{"formula": "Ca3Ag3AsP2", "sg": "P-62m", "xc": "AM05", "bulk modulus [GPa]": 74}
{"formula": "In3P2As", "sg": "Cm", "xc": "PET-OMat-S (machine-learned potential)", "bulk modulus [GPa]": 53}
{"formula": "In5GaAsSb5", "sg": "Cm", "xc": "PET-OMat-S (machine-learned potential)", "bulk modulus [GPa]": 39}
{"formula": "Ti6CN5", "sg": "C2/m", "xc": "GGA-PBEsol", "bulk modulus [GPa]": 295}
{"formula": "V4Fe4BiAs3", "sg": "P-43m", "xc": "GGA-PBEsol", "bulk modulus [GPa]": 192}
{"formula": "ordered MgAl0.25In0.75", "sg": "R-3m", "xc": "GGA-PBEsol", "bulk modulus [GPa]": 48}
{"formula": "ordered Sn1.5GeSi0.5N4", "sg": "Pm", "xc": "SevenNet-0 (machine-learned potential)", "bulk modulus [GPa]": 136}
{"formula": "ordered InSb0.5P0.5", "sg": "P-4m2", "xc": "GGA-PBE", "bulk modulus [GPa]": 46}
{"formula": "ordered CdTe0.5Se0.25S0.25", "sg": "P-42m", "xc": "GGA-PBEsol", "bulk modulus [GPa]": 49}
{"formula": "Ti2NbN3", "sg": "Immm", "xc": "MACE-MPA-0 (machine-learned potential)", "bulk modulus [GPa]": 268}
{"formula": "SnS2", "sg": "Fd-3m", "xc": "r²SCAN", "bulk modulus [GPa]": 45, "experiment": "SnS2 (P-3m1): bulk modulus = 27.9 GPa"}
{"formula": "Si2P2O", "sg": "Cmc21", "xc": "SevenNet-0 (machine-learned potential)", "bulk modulus [GPa]": 29}
{"formula": "ordered Zn0.6Cd0.4S0.8Te0.2", "sg": "Imm2", "xc": "PET-OMat-S (machine-learned potential)", "bulk modulus [GPa]": 56}
{"formula": "ordered Al0.5Ga0.5As0.5Sb0.5", "sg": "Pm", "xc": "GGA-PBE", "bulk modulus [GPa]": 53}
{"formula": "ordered In0.6Ga0.4P0.6Sb0.1As0.3", "sg": "Pm", "xc": "PET-MAD-S 1.6 (machine-learned potential)", "bulk modulus [GPa]": 62}
{"formula": "CoNi3GeSi3", "sg": "Pm", "xc": "PET-OMat-S (machine-learned potential)", "bulk modulus [GPa]": 164}
{"formula": "SnPb3Te4", "sg": "Pm-3m", "xc": "GGA-PBE", "bulk modulus [GPa]": 39}
{"formula": "ordered Cd0.75Zn0.25Te0.25Se0.75", "sg": "R3m", "xc": "SevenNet-0 (machine-learned potential)", "bulk modulus [GPa]": 44}
{"formula": "Mg2CdZn3O6", "sg": "P3m1", "xc": "GGA-PBEsol", "bulk modulus [GPa]": 168}
{"formula": "Sn2GeC3Si4", "sg": "Cm", "xc": "MACE-MPA-0 (machine-learned potential)", "remark": "doubtful: it relaxed to a cell whose proportions differ from the given one's by over 8%", "bulk modulus [GPa]": 92}
{"formula": "Sc3AlGa2N6", "sg": "C2/m", "xc": "PET-OMAD-S (machine-learned potential)", "bulk modulus [GPa]": 226}
{"formula": "WFeCo2P2", "sg": "Pmn21", "xc": "MACE-MPA-0 (machine-learned potential)", "bulk modulus [GPa]": 209}
{"formula": "Co2PtAl", "sg": "Pmmm", "xc": "PET-OMat-S (machine-learned potential)", "bulk modulus [GPa]": 173}
{"formula": "ordered Cd0.6Hg0.2Mg0.1Zn0.1Te", "sg": "Pm", "xc": "PET-MAD-S 1.6 (machine-learned potential)", "bulk modulus [GPa]": 39}